Computed values

amorphous mixed oxide of indium, gallium and zinc in the atomic proportions 3:1:1, In atom (with a share of the trapped electrons; neighbours O at 2.09, 2.14 and 2.15 Å; nearest metal In at 2.89 Å; 2.1 Å from the defect) at an O vacancy holding one H (charge -1; as H on metal; the missing O was bonded to 4 In; nearest metals In at 2.1 Å, In at 2.1 Å, In at 2.5 Å, In at 2.6 Å and In at 2.8 Å) by r²SCAN (remark: a learned potential made the glass; it may ionize in a larger cell; metals trap two of the electrons, and in HSE06 such forms are almost never as stable as charge +1) → additional s electron count in the atom's sphere compared with its defect-free value 0.17